{"compound": "tetragonal Ti₄GaAs", "space_group": "I422, No. 97", "method": "DFT (r2SCAN)", "net magnetic moment μ [μ_B/atom]": 0.00}
{"compound": "CsAuSn2Sb", "space_group": "I4mm", "method": "DFT (r2SCAN)", "net magnetic moment μ [μ_B/atom]": 0.00}
{"compound": "monoclinic LiB₂N₂", "space_group": "C2/m, No. 12", "method": "DFT (r2SCAN)", "net magnetic moment μ [μ_B/atom]": 0.00}
{"compound": "orthorhombic Li₃CrO₄", "space_group": "Pmn2₁, No. 31", "method": "DFT (r2SCAN)", "net magnetic moment μ [μ_B/atom]": 0.12}
{"compound": "monoclinic CrO₃", "space_group": "C2/m, No. 12", "method": "r2SCAN+rVV10", "net magnetic moment μ [μ_B/atom]": 0.00}
{"compound": "hexagonal MnOs", "space_group": "P6₃/mmc, No. 194", "method": "DFT (PBE)", "net magnetic moment μ [μ_B/atom]": 0.00}
{"compound": "orthorhombic CuIrO₄", "space_group": "Cmmm, No. 65", "method": "DFT (r2SCAN)", "net magnetic moment μ [μ_B/atom]": 0.00}
{"compound": "monoclinic Sn₃Ge₂O₁₀", "space_group": "P2₁/c, No. 14", "method": "DFT (r2SCAN)", "net magnetic moment μ [μ_B/atom]": 0.00}
{"compound": "rhombohedral Ba₃Cd₂O₃S₂", "space_group": "R3m, No. 160", "method": "r2SCAN+rVV10", "net magnetic moment μ [μ_B/atom]": 0.00}
{"compound": "monoclinic Li₃Cr₂O₅", "space_group": "C2/m, No. 12", "method": "r2SCAN+U", "net magnetic moment μ [μ_B/atom]": 0.00}
{"compound": "cubic CdTe₂", "space_group": "Pa3̄, No. 205", "method": "r2SCAN+rVV10", "net magnetic moment μ [μ_B/atom]": 0.00}
{"compound": "rhombohedral Rb₄CaBr₆", "space_group": "R3̄c, No. 167", "method": "r2SCAN+rVV10", "net magnetic moment μ [μ_B/atom]": 0.00}
{"compound": "orthorhombic Mn₃Fe₂Se₆", "space_group": "Pmm2, No. 25", "method": "DFT (r2SCAN)", "net magnetic moment μ [μ_B/atom]": 0.00}
{"compound": "tetragonal Na₂Ba₂OTe₂", "space_group": "P4/nmm, No. 129", "method": "r2SCAN+rVV10", "net magnetic moment μ [μ_B/atom]": 0.00}
{"compound": "tetragonal BaMg₄Si₃", "space_group": "P4/mmm, No. 123", "method": "DFT (PBE)", "net magnetic moment μ [μ_B/atom]": 0.00}
{"compound": "tetragonal LiMn(O₂)(PO₄)", "space_group": "P4₂/m, No. 84", "method": "hybrid DFT (HSE06)", "net magnetic moment μ [μ_B/atom]": 0.00}
{"compound": "Al2CO", "space_group": "R-3m", "method": "DFT (r2SCAN)", "net magnetic moment μ [μ_B/atom]": 0.00}
{"compound": "monoclinic Bi₂FeCrO₆", "space_group": "C2/m, No. 12", "method": "r2SCAN+U", "net magnetic moment μ [μ_B/atom]": 0.00}
{"compound": "triclinic KVF₃", "space_group": "P1̄, No. 2", "method": "DFT (PBE)", "net magnetic moment μ [μ_B/atom]": 0.00}
{"compound": "Li7Np2N6", "space_group": "Cmmm", "method": "DFT (r2SCAN)", "net magnetic moment μ [μ_B/atom]": 0.00}
{"compound": "monoclinic AgMgGaTe₃", "space_group": "Cm, No. 8", "method": "DFT (r2SCAN)", "net magnetic moment μ [μ_B/atom]": 0.00}
{"compound": "hexagonal RbLaO₂", "space_group": "P6₃/mmc, No. 194", "method": "DFT (PBE)", "net magnetic moment μ [μ_B/atom]": 0.00}
{"compound": "rhombohedral TlO", "space_group": "R3̄m, No. 166", "method": "r2SCAN+rVV10", "net magnetic moment μ [μ_B/atom]": 0.00}
{"compound": "tetragonal K₂MnBr₅", "space_group": "P4/mmm, No. 123", "method": "r2SCAN+U", "net magnetic moment μ [μ_B/atom]": 0.50}
{"compound": "tetragonal Th₂V₄O₁₃", "space_group": "I4/mmm, No. 139", "method": "DFT (r2SCAN)", "remark": "the magnetic order is undecided", "net magnetic moment μ [μ_B/atom]": 0.09}
{"compound": "rhombohedral TlCrS₂", "space_group": "R3m, No. 160", "measured": "TlCrS2 (phase not stated): saturation moment per atom = 0.497 μB (powder, 3 K)", "method": "DFT (r2SCAN)", "net magnetic moment μ [μ_B/atom]": 0.00}
{"compound": "tetragonal MnRhIr", "space_group": "P4/mmm, No. 123", "method": "DFT (r2SCAN)", "remark": "the magnetic order is undecided", "net magnetic moment μ [μ_B/atom]": 0.19}
{"compound": "RhPtSi2", "space_group": "P21/m", "method": "DFT (r2SCAN)", "net magnetic moment μ [μ_B/atom]": 0.00}
{"compound": "monoclinic AcNi₂Sn₂", "space_group": "P2₁/m, No. 11", "method": "DFT (PBEsol)", "net magnetic moment μ [μ_B/atom]": 0.00}
{"compound": "tetragonal Ca₂MnCoSi₂", "space_group": "P4/nmm, No. 129", "method": "DFT (r2SCAN)", "net magnetic moment μ [μ_B/atom]": 0.00}
{"compound": "tetragonal MnPd₂N", "space_group": "I4/mmm, No. 139", "method": "DFT (PBE)", "net magnetic moment μ [μ_B/atom]": 0.79}
{"compound": "cubic BaLaScHfO₆", "space_group": "F4̄3m, No. 216", "method": "DFT (r2SCAN)", "net magnetic moment μ [μ_B/atom]": 0.00}